crystal & symmetry & method & result \\
\hline
BiAsSe & C2/m & r²SCAN+rVV10 & minimum As–As interatomic distance 2.45 Å; nearest-neighbour Bi–Se distance 2.79 Å \\
BaV4O8 & No. 12 & r²SCAN+U & second-order elastic constant C46 -2.7 GPa \\
Ti6GaC & R-3 & r2SCAN meta-GGA & logarithmic derivative of the magnetic moment with respect to volume -1.15; bulk modulus under hydrostatic loading 128 GPa \\
Ba3Sr4(BO3)3F5 & No. 186 & r2SCAN meta-GGA & unsigned quadrupole coupling constant (QCC) of B 2.54 MHz; frequency of the uppermost B NQR line 1.27 MHz \\